First-principles data

Formula & Symmetry & System & Method & Remark & Surface energy γ [J/m²] \\
\hline
ZrIn3 & I4/mmm & (110) surface plane & r2SCAN+rVV10 & - & 1.34 \\
CaAlSnH & P3m1 & (0001) surface plane, different surface termination & r2SCAN+rVV10 & - & 0.90 \\
YO & Fm-3m & (311) surface & r2SCAN+rVV10 & - & 1.11 \\
AcPd2Si2 & I4/mmm & (112) surface plane & r2SCAN & - & 1.08 \\
BaAuP & P63/mmc & (10-13) surface plane & r2SCAN+rVV10 & - & 0.96 \\
LaNiH4 & Cmcm & (110) surface plane, non-spin-polarized & r2SCAN & - & 0.89 \\
2H-CdI2 & P-3m1 & (01-13) surface plane & r2SCAN+rVV10 & - & 0.18 \\
alpha-ThSi2 & - & (105) surface plane & r2SCAN+rVV10 & - & 1.14 \\
KLa2Pa2As5 & R-3m & (0001) surface plane, different surface termination & PBE & - & 0.55 \\
HfSnO3 & R-3 & (0001) surface plane & vdW-DF-cx & - & 0.11 \\
NbIr3 & Pm-3m & (221) surface & r2SCAN & - & 3.12 \\
La5Si3 & I4/mcm & (001) surface & PBE & - & 0.72 \\
BaCo2Ge2 & I4/mmm & (001) surface plane, non-spin-polarized & PBE & - & 0.73 \\
Lu3Ir & Pnma & (011) surface plane & r2SCAN & - & 1.30 \\
LaPd3S4 & Pm-3n & (221) surface & r2SCAN+rVV10 & - & 1.09 \\
LaRu2Ge2 & I4/mmm & (001) surface plane & r2SCAN & - & 1.15 \\
BaPb3 & Pm-3m & (100) surface & PBE & - & 0.38 \\
CsCl-type LiMg & - & (310) surface plane & r2SCAN+rVV10 & - & 0.81 \\
KPd3Si & Pm-3m & (111) surface plane & r2SCAN+rVV10 & perhaps lowered by a distortion & 0.57 \\
BaCuSi & P63/mmc & (10-11) surface & PBE & - & 0.70 \\
Ag3Te2 & P4/nmm & (001) surface plane & r2SCAN & - & 0.10 \\
LaPt & Pm-3m & (211) surface plane & r2SCAN & - & 0.79 \\
La2In & P63/mmc & (10-12) surface plane & r2SCAN+rVV10 & - & 0.94 \\
Pt5SbP & P4/mmm & (001) surface, another cut & r2SCAN & - & 0.64 \\
CsPt4Al4 & I4/m & (110) surface plane & r2SCAN & - & 0.50 \\
Ba2Pd3Tl & R-3m & (10-11) surface plane & r2SCAN & - & 0.41 \\
RbCu2Si & Cmmm & (001) surface plane & r2SCAN+rVV10 & - & 0.46 \\
Ba3Ir4Sn4 & I-43m & (411) surface plane & r2SCAN+rVV10 & - & 1.18 \\
BaPd2P2 & P4/mmm & (001) surface plane, different surface termination & r2SCAN & - & 0.93 \\
La3Bi & Pm-3m & (211) surface plane & PBE & - & 0.77 \\
Sr2ThC6 & P-1 & (1-12) surface & r2SCAN+rVV10 & - & 0.75 \\
Dy3Cu4Ge4 & Immm & (011) surface & r2SCAN & - & 1.39 \\